Calculated properties

Compound	Case	Functional	Result
ZrO₂ (Pca2₁) doped with Ce at 6.25% of the cation sublattice	(111) film, +2% biaxial strain, one Zr₃₀Ce₂O₆₄ SQS	r2SCAN+rVV10	effective CN of Ce 6.6; average bond length lav of Ce 2.276 Å; effective CN of Zr 6.6; average bond length lav of Zr 2.156 Å; effective CN of O 3.3; average bond length lav of O 2.162 Å
HfO₂ in the antipolar Pbca structure with a cation-site Ce doping level of 6.25%	εxx = εyy = -2% referred to the polar phase's (001) plane, this phase's own lowest-energy orientation, one SQS realization, Hf₃₀Ce₂O₆₄	r2SCAN+rVV10	effective CN of Ce 6.8; average bond length lav of Ce 2.260 Å; effective CN of Hf 6.8; average bond length lav of Hf 2.136 Å; effective CN of O 3.4; average bond length lav of O 2.140 Å
Hf₀.₅Zr₀.₅O₂:Ce (6.25 cat%) in the monoclinic P21/c phase	εxx = εyy = -1% referred to the polar phase's (001) plane, this phase's own lowest-energy orientation, one SQS realization, Hf₁₅Zr₁₅Ce₂O₆₄	r2SCAN+rVV10	effective CN of Ce 6.6; average bond length lav of Ce 2.239 Å; effective CN of Hf 6.7; average bond length lav of Hf 2.121 Å; effective CN of Zr 6.7; average bond length lav of Zr 2.134 Å
HfO₂:Ce (12.5 cat%) in the monoclinic P21/c phase	εxx = εyy = +2% referred to the polar phase's (001) plane, this phase's own lowest-energy orientation, one SQS realization, Hf₂₈Ce₄O₆₄	r2SCAN+rVV10	effective CN of Ce 6.6; average bond length lav of Ce 2.251 Å; effective CN of Hf 6.7; average bond length lav of Hf 2.130 Å; effective CN of O 3.4; average bond length lav of O 2.143 Å